Calculated properties

Sb4O7 in P-1 | r2SCAN with spin–orbit coupling | valence spin splitting: 0.00 meV | valence spin splitting coefficient α: 0.00 eV Å | conduction spin splitting: 0.00 meV | conduction spin splitting coefficient α: 0.00 eV Å
YSiTe₃ in P3̄1m | r2SCAN with spin–orbit coupling | valence spin splitting: 0.00 meV | valence spin splitting coefficient α: 0.00 eV Å | conduction spin splitting: 0.00 meV | conduction spin splitting coefficient α: 0.00 eV Å
LaMgInTe₃ in Cmcm | r2SCAN with spin–orbit coupling | valence spin splitting: 0.00 meV | valence spin splitting coefficient α: 0.00 eV Å | conduction spin splitting: 0.00 meV | conduction spin splitting coefficient α: 0.00 eV Å
AlAs₃S₅Cl₄ in P2₁/m | r2SCAN with spin–orbit coupling | valence spin splitting: 0.00 meV | valence spin splitting coefficient α: 0.00 eV Å | conduction spin splitting: 0.00 meV | conduction spin splitting coefficient α: 0.00 eV Å